DFT results

BN [F-43m], vacancy of B next to a vacancy of N, charge +1, spin 1/2, about Cs symmetry, nucleus: B with 4 N at 1.52 to 1.58 Å, 1.52 Å from the atom with the most spin, mean of 2 alike by HSE => boron-11 quadrupole coupling constant (QCC) -0.61 MHz, EFG asymmetry parameter η 0.79, site spin magnetisation (Voronoi-cell integration) -0.004 electrons, s-orbital spin population in the atom's PAW sphere -0.004 electrons, net p-electron spin within the atom's projector augmented-wave sphere -0.011 electrons
4H-SiC, complex of B on the C site and B on the C site, 4H polytype, charge +1, spin 1/2, on the quasi-cubic site of C and the quasi-cubic site of C, about C1 symmetry, nucleus: B with 4 Si at 1.94 to 2.12 Å, part of the defect and with the most spin by r2SCAN on HSE06 geometries (remark: probably depends on the cell's size) => boron-11 quadrupole coupling constant (QCC) 2.61 MHz, site spin magnetisation (Voronoi-cell integration) 0.114 electrons
α-quartz SiO2 [P3221], B on Si's site next to interstitial Cu, charge -1, spin 1/2, about C2 symmetry, nucleus: B with 4 O at 1.43 to 1.51 Å, part of the defect, 2.65 Å from the atom with the most spin by r2SCAN on HSE06 geometries (remark: this charge is never the stable one) => boron-11 quadrupole coupling constant (QCC) -0.91 MHz, site spin magnetisation (Voronoi-cell integration) 0.000 electrons